Computed values

1. AlTiY₂O₆ (P4/mmm, no. 123): SevenNet-l3i5 (machine-learned potential) (remark: without LO-TO splitting) highest optical phonon frequency at Γ 733 1/cm
2. InY₂N₃ (P3̄m1, no. 164), P = 10 GPa: DFT-PBEsol (remark: without LO-TO splitting) highest optical phonon frequency at Γ 594 1/cm